the gas-phase ion-pair formation e⁻ + AlMe3(SMe2) → AlMe2(SMe2)⁺ + CH3⁻ + e⁻ by ωB97M-V//ωB97X-D3(BJ) (remark: not checked against measurements) -> thermodynamic threshold (T = 0 K) 8.44 eV